Simulation summary

According to r2SCAN+U, PbCrF4 [P4/mbm] (remark: the magnetic order is undecided) has a net magnetization of 0.67 Bohr magnetons per atom. At the an optimally tuned hybrid (PBE-based) level, Ba5H8Cl2 [#160] shows an optimally tuned short-range exact-exchange fraction of 35.3 % and a spatial spread of the Wannier orbital on which the hybrid functional is tuned of 2.39 Å². According to r²SCAN, NbSBr [#160] has a mean atomic volume of 22.9 Å3/atom. At the r²SCAN level, Rb2NaInF6 [#15] shows an E_form of -2.92 eV atom⁻¹. According to HSE, YSI [Pmmn] has a theoretical minimum direct energy gap of 3.55 eV. According to r2SCAN+rVV10, AgBiTe2 [#10] has a K0 of 41 GPa. According to r2SCAN+rVV10, NaNiF3 [#221] has an E_form of -2.53 eV atom⁻¹. At the r²SCAN level, La4Ni2O9 [#21] shows a largest local moment of 0.87 Bohr magnetons, a saturation magnetisation μ_0M_s of 0.00 T and an energy of the lowest non-ferromagnetic order relative to the ferromagnetic state of -17 meV per magnetic atom. According to r²SCAN, Bi2Mn2Te5 [#164] has an E_form of -0.38 eV atom⁻¹. According to r²SCAN, La2CuTiO6 [#2] has a theoretical density of 6.52 g/cm^3, an energy relative to the most stable decomposition products of 21 meV per atom and a cohesive energy per atom of 6.42 eV atom⁻¹. According to GGA-PBE, ThCrH8 [#38] has a mean atomic volume of 7.4 Å3/atom. According to PBEsol+DMFT at 600 K, CsMnP [#129] (double counting: following, kelvin: 600) has a magnetic-ion share of the DMFT DOS at the gap edge where that share is smaller (0 if gapless or if a wide band sets the gap) of 12 %. According to r2SCAN+rVV10, Tl2HgSb2Te5 [#160] has a theoretical density of 7.23 g/cm^3, an energy relative to the most stable decomposition products of 40 meV per atom and a cohesive energy per atom of 2.54 eV atom⁻¹. According to r2SCANh, CuZn2GaSe4 [I-4] has a net magnetization of 0.00 Bohr magnetons per atom. According to r2SCANh, KLiZnCl4 [#23] has a mean atomic volume of 26.2 Å3/atom. At the HSE level, SrSnN2 [R-3m] shows a theoretical minimum direct energy gap of 2.16 eV. According to GGA-PBE, KAu [#216] has a net magnetization of 0.00 Bohr magnetons per atom. According to GGA-PBE, HfTa4B4C [#71] has a net magnetization of 0.00 Bohr magnetons per atom. According to r²SCAN, U2PtSi3 [#25] has a theoretical Eg of 0.00 eV. According to GGA-PBEsol, Zn2P2S6 [#12] has a mean atomic volume of 20.0 Å3/atom. At the HSE level, SrGaSiH [#164] shows a theoretical Eg of 0.73 eV. According to r2SCAN+rVV10, ordered K0.5Na0.5Cl [#141] has a theoretical density of 2.10 g/cm^3, an energy relative to the most stable decomposition products of 33 meV per atom and a cohesive energy per atom of 3.35 eV atom⁻¹. In experiments on K0.5Na0.5Cl (alloy, Fm-3m), the density is 2.0538 g/cm³ (X-ray density from lattice constant). According to GGA-PBE, Mg4Cr3O13 [#121] has a mean atomic volume of 16.3 Å3/atom. At the r2SCAN+U+rVV10 level, TiOBr [#59] shows an E_form of -2.44 eV atom⁻¹. According to GGA-PBE, MnNiAs [Pnma] has a theoretical density of 7.82 g/cm^3, a cohesive energy per atom of 4.12 eV atom⁻¹ and a N(EF) of 0.59 per eV per atom. At the r2SCAN+rVV10 level, Cs2PoCl6 [#225] shows a mean atomic volume of 31.8 Å3/atom. At the HSE level, LuBi(BO3)2 [R-3] shows a theoretical Eg of 5.25 eV. According to r²SCAN, EuRh3B2 [P6/mmm] has an E_form of -0.68 eV atom⁻¹. According to r2SCAN+D4, BiTeI [#62] has a net magnetization of 0.00 Bohr magnetons per atom. According to an optimally tuned hybrid (PBE-based, with a spin-orbit correction), SrMgF4 [#36] has a min. direct gap minus Eg (optimally tuned hybrid DFT) of 0.02 eV. At the GGA-PBE level, Zr3FeB4 [#47] shows a largest local moment of 0.77 Bohr magnetons, a saturation magnetisation μ_0M_s of 0.05 T, an unsigned degree of spin polarisation at EF of 44 % and an energy of the lowest non-ferromagnetic order relative to the ferromagnetic state of 3 meV per magnetic atom. At the r²SCAN level, NpAu2Ge2 [#139] shows a mean atomic volume of 20.2 Å3/atom.